Simulation summary

| Crystal | Space group | Functional | Energy of mixing ΔE_mix (reference states: InGa3As2P2 and InAl3As2P2, both in space group Pmm2) [meV/atom] |
|---|---|---|---|
| InAlGa2As2P2 | Pm | WC | 0.479 |